{"formula": "InGaZnO4 in the R3m structure with 25% Ti occupancy of the Ga positions (dopant density 3.1×10²¹ cm⁻³)", "case": "crystalline, separate Ga and Zn layers, periodic dopants (q = 0), undoped r2SCAN cell, w/o SOC", "xc": "LAK on r²SCAN geometries", "remark": "not checked against measurements; dopant states pin the Fermi level, so the carrier count is an estimate", "mean energy of the lowest majority-spin Ti d level in the conduction band (above the valence band edge) [eV]": 3.66, "bottom of the lowest majority-spin Ti d level in the conduction band (above the valence band edge) [eV]": 3.53, "top of the lowest majority-spin Ti d level in the conduction band (above the valence band edge) [eV]": 3.68, "occupancy of the lowest majority-spin Ti d level in the conduction band [%]": 47, "share on Ti of the lowest majority-spin Ti d level in the conduction band [%]": 79}